PBEsol predicts that SmCo₂P₂ (I4/mmm, #139) (uniaxial [001] strain of +1.6%, laterally clamped) has an average nearest-neighbour interatomic distance of 2.372 Å, a d_min(Sm–first shell) of 2.988 Å and a distance from Sm to its farthest first-shell neighbor of 3.097 Å.
r2SCAN gives MnFe₆Ge₆ (P6/mmm, #191) (uniaxial [112̄0] strain of +2%, laterally clamped) an average nearest-neighbour interatomic distance of 2.529 Å, a d_min(Mn–first shell) of 2.740 Å and a distance from Mn to its farthest first-shell neighbor of 3.254 Å.
PBEsol predicts that Co2PdPt4 (I4mm) (on the lattice of Co2PdNi4) has an average nearest-neighbour interatomic distance of 2.434 Å and an average Pt-site bond length (12 nearest neighbors) of 2.534 Å.
r²SCAN+D3(BJ) predicts that SnO (Pmn21) (+6.75% shear strain between [100] and [001]) has an average nearest-neighbour interatomic distance of 2.123 Å, a d_min(O–first shell) of 2.123 Å and a distance from O to its farthest first-shell neighbor of 2.144 Å.
r2SCAN gives Sr₂IrPt (R3m, #160) (cell parameters taken from Sr₂IrNi) an average nearest-neighbour interatomic distance of 2.793 Å and an average Pt-site bond length (3 nearest neighbors) of 2.415 Å.
HSE06+D3 predicts that N (R3̄c, #167) (at a pressure of 1 GPa) has an average nearest-neighbour interatomic distance of 1.102 Å, a d_min(N–first shell) of 1.101 Å and a distance from N to its farthest first-shell neighbor of 1.102 Å.
PBEsol predicts that Nb₂RuCu₃ (P6₃/mmc, #194) (cell parameters taken from Nb₂RuAl₃) has an average nearest-neighbour interatomic distance of 2.599 Å and an average Cu-site bond length (12 nearest neighbors) of 2.751 Å.
HSE06 gives Pb3Mg2Se5 (R-3m) (+2% biaxial strain in the (11-20) plane, other dimensions held) an average nearest-neighbour interatomic distance of 2.948 Å, a d_min(Se–first shell) of 2.817 Å and a distance from Se to its farthest first-shell neighbor of 3.107 Å.
r2SCAN gives Li₂TaBiO₆ (R3, #146) (shear strain of +3% between the [0001] and [112̄0] directions) an average nearest-neighbour interatomic distance of 1.970 Å, a d_min(Ta–first shell) of 1.941 Å and a distance from Ta to its farthest first-shell neighbor of 2.054 Å.
PBEsol predicts that Sr₂Pb₂SiGe (Imma, #74) (cell parameters taken from Sr₂Ca₂SiGe) has an average nearest-neighbour interatomic distance of 3.110 Å and an average Pb-site bond length (4 nearest neighbors) of 3.070 Å.
r2SCAN predicts that BaYCu₂Sn₂ (P3̄m1, #164) (cell parameters taken from BaYCu₂Pb₂) has an average nearest-neighbour interatomic distance of 2.935 Å and an average Sn-site bond length (3 nearest neighbors) of 2.728 Å.
r2SCAN gives Ti₂Cu₃ (P4/nmm, #129) (shear strain of +3.38% between the [100] and [001] directions) an average nearest-neighbour interatomic distance of 2.540 Å, a d_min(Cu–first shell) of 2.500 Å and a distance from Cu to its farthest first-shell neighbor of 3.118 Å.
HSE06 gives tetragonal zircon BiVO₄ (+1.6% (100) biaxial strain, out-of-plane dimension fixed) an average nearest-neighbour interatomic distance of 1.824 Å, a d_min(V–first shell) of 1.707 Å and a distance from V to its farthest first-shell neighbor of 1.716 Å.
r2SCAN gives Ba2CdN2 (I4/mmm) (+1% uniaxial strain along [110], other dimensions held) an average nearest-neighbour interatomic distance of 2.278 Å, a d_min(Ba–first shell) of 2.606 Å and a distance from Ba to its farthest first-shell neighbor of 2.606 Å.
r2SCAN gives Si₅C (P2/m, #10) (-2.25% (001) biaxial strain, out-of-plane dimension fixed) an average nearest-neighbour interatomic distance of 2.062 Å, a d_min(C–first shell) of 1.622 Å and a distance from C to its farthest first-shell neighbor of 1.622 Å.
PBEsol predicts that fergusonite LuNbO₄ (C2/c, #15) (+4.5% (001) biaxial strain, out-of-plane dimension fixed) has an average nearest-neighbour interatomic distance of 1.950 Å, a d_min(Lu–first shell) of 2.323 Å and a distance from Lu to its farthest first-shell neighbor of 2.437 Å.
r2SCAN predicts that LaPb (Pm-3m) (on the lattice of LaIn) has an average nearest-neighbour interatomic distance of 3.428 Å and an average Pb-site bond length (8 nearest neighbors) of 3.428 Å.
r2SCAN predicts that Sc₉Al₃O₂ (P3̄m1, #164) (uniaxial [112̄0] strain of -3.6%, laterally clamped) has an average nearest-neighbour interatomic distance of 2.354 Å, a d_min(O–first shell) of 2.150 Å and a distance from O to its farthest first-shell neighbor of 2.208 Å.
r2SCAN gives Ga₂AlB₂P₅ (R3m, #160) (uniaxial [0001] strain of +2%, laterally clamped) an average nearest-neighbour interatomic distance of 2.153 Å, a d_min(Ga–first shell) of 2.283 Å and a distance from Ga to its farthest first-shell neighbor of 2.371 Å.
HSE06+D3 predicts that CdBi₂S₄ (R3̄m, #166) (uniaxial [11̄00] strain of +1.5%, laterally clamped) has an average nearest-neighbour interatomic distance of 2.709 Å, a d_min(S–first shell) of 2.696 Å and a distance from S to its farthest first-shell neighbor of 2.982 Å.
PBEsol predicts that Ba₄Se₃ (C2/m, #12) (cell parameters taken from Sr₄Se₃) has an average nearest-neighbour interatomic distance of 3.077 Å and a first-shell ⟨d⟩ at the Ba site of 3.105 Å.
r2SCAN gives Zr₃Ni₄Si₃Ge (Imm2, #44) (-3% (001) biaxial strain, out-of-plane dimension fixed) an average nearest-neighbour interatomic distance of 2.399 Å, a d_min(Ge–first shell) of 2.341 Å and a distance from Ge to its farthest first-shell neighbor of 2.757 Å.
r2SCAN gives ZrTiNi₂Ge₂ (Pmn2₁, #31) (cell parameters taken from HfZrNi₂Ge₂) an average nearest-neighbour interatomic distance of 2.514 Å and an average Ti-site bond length (16 nearest neighbors) of 3.036 Å.
r2SCAN gives Ta2Zn2C (R-3m) (on the lattice of Ta2Au2C) an average nearest-neighbour interatomic distance of 2.433 Å and an average Zn-site bond length (13 nearest neighbors) of 3.019 Å.
r2SCAN predicts that HfVMo₂N₂ (Amm2, #38) (cell parameters taken from TiVMo₂N₂) has an average nearest-neighbour interatomic distance of 1.955 Å and an average Hf-site bond length (3 nearest neighbors) of 2.131 Å.
r²SCAN+rVV10 predicts that Mo₄S₃ (R3̄m, #166) (cell parameters taken from Bi₄S₃) has an average nearest-neighbour interatomic distance of 2.436 Å and a first-shell ⟨d⟩ at the Mo site of 2.509 Å.
PBEsol gives hexagonal Gd₂O₃ (shear strain of +5.4% between the [112̄0] and [11̄00] directions) an average nearest-neighbour interatomic distance of 2.286 Å, a d_min(O–first shell) of 2.229 Å and a distance from O to its farthest first-shell neighbor of 2.652 Å.
HSE06+D3 gives POF (P2₁, #4) (uniaxial [001] strain of +3.6%, laterally clamped) an average nearest-neighbour interatomic distance of 1.593 Å, a d_min(O–first shell) of 1.606 Å and a distance from O to its farthest first-shell neighbor of 1.643 Å.
r2SCAN gives La₂Fe₂CoPtB₄ (C222, #21) (uniaxial [001] strain of +1.5%, laterally clamped) an average nearest-neighbour interatomic distance of 2.212 Å, a d_min(B–first shell) of 1.944 Å and a distance from B to its farthest first-shell neighbor of 2.124 Å.
PBEsol predicts that MnFeCd (Pnma, #62) (cell parameters taken from MnFeGa) (remark: doubtful) has an average nearest-neighbour interatomic distance of 2.369 Å and an average Cd-site bond length (12 nearest neighbors) of 2.675 Å.
r2SCAN predicts that Hf₄Ga₂GeC (P3̄m1, #164) (cell parameters taken from Ti₄Ga₂GeC) has an average nearest-neighbour interatomic distance of 2.521 Å and a first-shell ⟨d⟩ at the Hf site of 2.734 Å.
r2SCAN predicts that LaZnAl₂Ga (I4mm, #107) (cell parameters taken from LaZnAl₂Si) has an average nearest-neighbour interatomic distance of 2.637 Å and an average Ga-site bond length (5 nearest neighbors) of 2.579 Å.